DFT results

CoIr [P3̄m1, No. 164] was studied in SCAN, where its density of electronic states g(E) within roughly 0.2 eV on either side of the Fermi level equals 0.919 states/eV per atom, its Fermi-surface average of vF equals 3.706 10⁵ m/s, its spin polarization near the Fermi level equals -4.97 % and its maximum spin magnetic moment on a single atom equals 1.932 μ_B.
ScNiO₃ [R3, No. 146] (lattice parameters set to GaNiO₃ values) was studied in PBEsol (remark: doubtful: the cells may be in different spin or electronic states, so their differences needn't come from the stated change), where its density of electronic states g(E) within roughly 0.2 eV on either side of the Fermi level equals 0.331 states/eV per atom, its spin polarization near the Fermi level equals 99.20 % and its maximum spin magnetic moment on a single atom equals 0.848 μ_B.
MoRuN₂ [P6₃/mmc, No. 194] was studied in PBEsol, where its density of electronic states g(E) within roughly 0.2 eV on either side of the Fermi level equals 0.709 states/eV per atom.
Within LDA+SOC, Ca7La [P-6m2] is found to have a density of electronic states g(E) within roughly 0.2 eV on either side of the Fermi level of 1.608 states/eV per atom.